First-principles data

| Compound | Symmetry | Functional | Result |
|---|---|---|---|
| Sc3P2S | P-3m1 | r2SCAN | bulk elastic modulus 101 GPa |
| MoV2N3 | P-6m2 | r2SCAN | density 7.34 g/cm3; formation energy with respect to competing phases 31 meV per atom; cohesive energy of the solid 5.94 eV atom⁻¹; DOS at EF 0.41 per eV per atom |